1. Al$_2$AsBi (space group R3m): revPBE (remark: doubtful: it includes the strain energy of another functional's geometry) formation energy -0.1 eV/atom
2. CoB(001) surface (space group Pnma), 5.8 Å film: MACE-MPA-0 (machine-learned potential) surface energy 2.5 J/m2
3. TiVSi4 (space group P2/c), neutral Ti vacancy, 24-atom cell, from the pure elements: LDA formation energy 3.4 eV
4. Sr3CaHf2Sn2O12 (space group P-4): MACE-MPA-0 (machine-learned potential) volume 14 Å³/atom
5. LuGa3 (space group Pm-3m), (111) surface, 4.8 Å film: r2SCAN surface energy 1.0 J/m2
6. MgZnSSe(11$\bar{2}$0) surface (space group R3m), 6.0 Å film: WC ionization potential 6.0 eV
7. TiMoN2 (space group P3m1): PBE spin polarisation near the Fermi level -3.72 %
8. TaNbV$_2$O$_{10}$ (space group Pm), N$_{\mathrm{O}}$ defect (site 10 of 10), 5% N: WC net spin moment of the cell 1 μB, largest spin moment on one atom 0.601 μB